First-principles data

| compound | space group | case | method | remark | result |
|---|---|---|---|---|---|
| CrP2 | No. 12 | - | revTPSS | - | theoretical band gap 0.00 eV |
| Co4Ni3 | P63/m | interstitial H | r²SCAN | - | binding energy of one added H atom -0.20 eV; volume that one added H atom takes up 2.5 Å³; change of the cell's net moment with one H atom added -0.22 μB; net moment lost on adding one H atom 0.22 μB |
| Ga2Ti (001) | No. 141 | sites: 2 | RPA, on RPBE's structures | - | adsorption energy of CO in the RPA -1.04 eV |
| PbBe2SiP4 | No. 82 | - | r²SCAN | - | density 4.19 g/cm³; energy above competing phases 126 meV/atom; cohesive energy 3.83 eV/atom |
| GaPtBa2 | No. 38 | - | r2SCAN+rVV10 | - | bulk modulus 35 GPa |
| AlAsTe | No. 62 | - | the study of doping limits (r2SCAN+rVV10, against HSE06's band edges) | - | p-type doping limit above the valence-band top 0.25 eV |
| Sr2RhZn | P21/m | neutral Zn vacancy, Zn-rich | r²SCAN | - | defect formation energy 1.09 eV |
| Mn3SiC (10-11) | No. 166 | - | r²SCAN | - | surface energy 1.41 J/m² |
| RhNiGe2 | No. 26 | - | r²SCAN | - | bulk modulus 162 GPa |
| Y3Pt2 | R-3 | - | r2SCAN+rVV10 | - | density 9.07 g/cm³; energy above competing phases 10 meV/atom; cohesive energy 6.14 eV/atom; states at Fermi level 1.00 per eV per atom |
| TbH2Br (0001) | No. 166 | - | band alignment (HSE06, as a correction to r2SCAN+rVV10) | 4f levels left out | limiting barrier from GaAs by HSE06 0.33 eV; barrier for holes from GaAs by HSE06 at the most stable face 0.33 eV; barrier for electrons from GaAs by HSE06 at the most stable face 0.61 eV |
| Ga4Pt6Ca | No. 187 | neutral gallium vacancy, Ga-rich | r²SCAN | - | defect formation energy 1.78 eV |